Simulation summary

r2SCAN+rVV10 run on RhGeTe₄ [C2/m, No. 12] finished: B_0 = 56 GPa